Simulation summary

MnFe₂Co₂ [Cmcm, orthorhombic] | PBE | mean atomic volume: 10.8 Å³ per atom
CdSiN₂ [I-42d, tetragonal] | r2SCAN | mean atomic volume: 11.8 Å³ per atom
Bi₂Cl [Pnma, orthorhombic] | HSEsol | mean atomic volume: 33.8 Å³ per atom
NaTi₂Cl₆ [Fdd2, orthorhombic] | PBE | mean atomic volume: 24.3 Å³ per atom
Ni(OH)₃ (nickel trihydroxide) [R3c, rhombohedral] | r²SCAN+U+rVV10 | mean atomic volume: 6.9 Å³ per atom
MnGeTe₃ [R3m, rhombohedral] | r²SCAN+rVV10 | mean atomic volume: 26.9 Å³ per atom
Al₂TiO₅ (aluminium titanate) [Cc, monoclinic] | r²SCAN+rVV10 | mean atomic volume: 9.3 Å³ per atom
ordered SiSe₀.₅S₁.₅ [P2₁, monoclinic] | r²SCANh | mean atomic volume: 25.6 Å³ per atom